First-principles data

When the 121Sb Mössbauer spectrum of Ba$_2$Pd$_4$In$_3$Sb [P-4m2] is calculated with r2SCAN, the Sb isomer shift relative to InSb is 0.43 mm/s, the antimony nuclear quadrupole coupling e²Qq is 6.31 mm/s, the electric field gradient (EFG) V$_{zz}$ at antimony nuclei is -14.4 ×10²¹ V/m² and the electric field gradient asymmetry η at the antimony nucleus is 0.00.